Compound, System, Functional, Remark, Result
near-interfacial P_Si defect with H incorporated in Al2O3-on-Si(001), "3.2 Å deep in Si, interface 1, top Al2O3/Si(001) interface", HSE06, one site in one model; includes a wider rearrangement of the stack; the passivant doesn't stay bonded at the defect; not checked against measurements, "energy gained on binding H from an interstitial site 7.9 Å deep in the Si (positive if bound), with E_F at the Si valence-band maximum -0.23 eV; energy gained on trapping H from an interstitial site 7.9 Å deep in the Si with E_F at Si midgap 0.72 eV; binding energy relative to interstitial H at a depth of 7.9 Å in the Si (positive if bound) with the Fermi level at the Si conduction band minimum 1.15 eV"
V_Si plus added H close to the interface between HfSiO4 and Si(001), "3.1 Å deep in Si, interface 1, top HfSiO4/Si(001) interface", r2SCAN, one site in one model; includes a wider rearrangement of the stack; the defect moves or rebonds away from this site; not checked against measurements, energy gained on trapping H from an interstitial site 7.9 Å deep in the Si with E_F at Si midgap 1.12 eV; binding energy relative to interstitial H at a depth of 7.9 Å in the Si (positive if bound) with the Fermi level at the Si conduction band minimum 1.27 eV